1. Hf4Zr2GaBi2 in Amm2: DFT-PBEsol formation enthalpy -0.41 eV atom⁻¹
2. Ga4AlN2P3 in R3m, at the lattice parameters of Ga4AlN2As3: DFT-PBEsol calculated band-gap energy 0.00 eV